Computed values

LAK on r²SCAN geometries gives a Ga atom (bonded to 4 O; to 5 O without the defect; 2.25 Å from the defect) at an O vacancy (charge +2; the missing O was bonded to 3 Ga; nearest metals Ga at 2.2 Å, Ga at 2.4 Å, Ga at 2.7 Å, Ga at 3.4 Å and Ga at 3.5 Å) in amorphous Ga<sub>2</sub>O<sub>3</sub> (remark: such values missed their lab check; a learned potential made the glass) a quadrupole coupling C_Q of ⁷¹Ga of -22.1 MHz.